Simulation summary

Task: estimate the r²SCAN result for Ba2Ag(PO4)2 in C2/m.
Answer: vibrational free energy (50 K) 77 meV/atom, vibrational free energy (100 K) 74 meV/atom, vibrational free energy (200 K) 63 meV/atom, vibrational free energy (298 K) 43 meV/atom, vibrational free energy (600 K) -49 meV/atom and vibrational free energy (1000 K) -224 meV/atom

Task: estimate the r²SCAN result for HP-potassium triborate (at 600 K).
Answer: median free path (heat carriers) 1.3 nm, median speed (heat carriers) 2.5 km/s and median lifetime (heat carriers) 0.62 ps

Task: estimate the r²SCAN + spin-orbit coupling result for SrYAuTe3 in P21/m (remark: The undoped crystal's own electrons and holes change the coefficient by 10 μV/K or more up to 10¹⁸ per cm³ at 600 K and up to 10¹⁹ at 900 K, and the second set's often at heavier doping and lower temperature too. Those values hang on the gap, and on giving electrons and holes the same relaxation time. r2SCAN usually makes a gap too narrow. HSE06 gives these bands a gap of 0.79 eV).
Answer: undoped Seebeck coefficient (300 K) 13 μV/K, undoped Seebeck coefficient (600 K) -38 μV/K and undoped Seebeck coefficient (900 K) -63 μV/K

Q: What does r²SCAN+rVV10 give for BaCu2Te2 in Pnma (remark: without LO-TO splitting)?
A: The top optical phonon is 172 cm⁻¹.